Calculated properties

compound	space group	case	functional	remark	electron effective mass [m_e]	experiment
tetragonal barium titanium oxide	P4mm, No. 99	-	rev-vdW-DF2	-	0.62	electron mass = 6.5 m_e (n-type)
trigonal MgCdZnS<sub>3</sub>	P3m1, No. 156	-	DFT-PBE	-	0.17	-
orthorhombic Hf<sub>2</sub>ZrSiO<sub>8</sub>	Cmmm, No. 65	-	LAK	-	1.09	-
glaserite-type K<sub>1.5</sub>Na<sub>0.5</sub>SeO<sub>4</sub>	-	+3% uniaxial strain along [1-100]	DFT (LDA)	-	0.53	-
trigonal ordered Ge<sub>0.125</sub>Si<sub>0.875</sub>C	P3m1, No. 156	-	DFT-PBEsol	-	0.36	-
Si2SSe3	C2	-	LAK	doubtful	0.52	-
rhombohedral Pb<sub>2</sub>SnTiO<sub>6</sub>	R3m, No. 160	-	PBEsol+U	-	0.38	-
tetragonal ordered Hf<sub>0.25</sub>Zr<sub>0.75</sub>O<sub>2</sub>	P-4m2, No. 115	+3.6% shear strain between [110] and [001]	DFT-PBEsol	-	0.82	-
rhombohedral Na<sub>2</sub>BiSbO<sub>6</sub>	R3, No. 146	+0.5% biaxial strain in the (0001) plane	PBE+D3(BJ)	-	0.42	-
rhombohedral ordered In<sub>0.75</sub>Ga<sub>0.25</sub>P	R3m, No. 160	-	LAK	-	0.15	-
BaHgS2	R-3m	-	DFT-r2SCAN	-	0.43	-
monoclinic LaYNb<sub>2</sub>O<sub>8</sub>	C2, No. 5	+1.5% biaxial strain in the (010) plane	DFT-PBEsol	-	1.24	-
Al6P2As3Sb	Cm	-	DFT-PBE	-	0.33	-
LaAgSeTe	P21/c	-	WC	-	0.25	-
cubic ordered SrZr<sub>0.5</sub>Ti<sub>0.5</sub>O<sub>3</sub>	Fm-3m, No. 225	-	SCAN	-	0.66	-
CdPtCl6	R-3	-	DFT-PBE	-	1.23	-
rhombohedral ordered Sn<sub>0.5</sub>Ge<sub>0.5</sub>N	R3m, No. 160	-	DFT-PBEsol	doubtful	0.37	-
montroydite (mercury oxide)	Pnma, No. 62	-	PBE+D3(BJ)	-	1.17	-
B-tantalum(V) oxide	C2/c, No. 15	+2.4% biaxial strain in the (001) plane	DFT-r2SCAN	doubtful	1.77	-
monoclinic ordered Mg<sub>0.5</sub>Zn<sub>0.5</sub>S<sub>0.25</sub>Te<sub>0.75</sub>	Pm, No. 6	-0.8% biaxial strain in the (001) plane	PBE+D3(BJ)	-	0.13	-
monoclinic Mn<sub>3</sub>SSe<sub>2</sub>	C2/m, No. 12	-	DFT-PBEsol	doubtful	0.77	-
Y2ScAlO6	P-6m2	at 9 GPa	AM05	-	0.85	-
hexagonal GaTaC<sub>2</sub>	P6<sub>3</sub>mc, No. 186	-	DFT-PBEsol	-	0.58	-
rhombohedral ordered AlAs<sub>0.5</sub>Sb<sub>0.5</sub>	R3m, No. 160	-	DFT-PBEsol	-	0.08	-